Simulation summary

* GaAs [F$\bar{4}$3m, #216], Be_Ga substitutional defect at a 90° Shockley partial with As core, Burgers vector 1/6⟨112⟩, line along ⟨110⟩, glide plane (111), core structure: glide set, with the double-period reconstruction, one defect per 16.0 Å of line: r2SCAN shortest bond length of Be at the dislocation core in the -1 charge state 2.26 angstrom, q_Löwdin(Be) at the dislocation core, defect charge q = -1 1.36 e, lowest-energy site to core center distance (q = -1) 1.1 angstrom, excess Voronoi volume, in the undecorated dislocation core, of the lowest-energy site for defect charge -1 3.0 %
* InP [F$\bar{4}$3m, #216], Be_In substitutional defect at a 90° Shockley partial with P core, Burgers vector 1/6⟨112⟩, line along ⟨110⟩, glide plane (111), core structure: glide set, with the double-period reconstruction, one defect per 16.7 Å of line: r2SCAN distance between beryllium and its closest atom in the bulk, charge -1 2.26 angstrom, Löwdin charge of Be in the bulk, charge state -1 1.37 e
* Cu [Fm$\bar{3}$m, #225], Be substituting for Cu at the (111) coherent twin boundary: r2SCAN nearest-neighbor distance of Be on the site nearest the fault plane 2.491 angstrom, Bader charge on Be in the bulk-like region far from the fault 1.27 e, d$_{NN}$(Be) far from the fault 2.491 angstrom, V$_{rel}$ (far from the fault) -2.8 Å^3
* an extra Be atom in hydrogenated amorphous silicon carbonitride (SiCN:H) with 39% H, charge +2, mean over cells' lowest sites: r2SCAN (remark: this method missed its lab check; the glass is a bond-switching model) d$_{min}$(Be–X), X = any neighbouring atom 1.69 angstrom
* Hf [P6$_3$/mmc, #194], substitutional Be solute on the Hf site at the (0001) deformation fault (I2): r2SCAN nearest-neighbor distance of Be on the site nearest the fault plane 3.079 angstrom, d$_{NN}$(Be) far from the fault 3.048 angstrom, V$_{rel}$ (far from the fault) -11.6 Å^3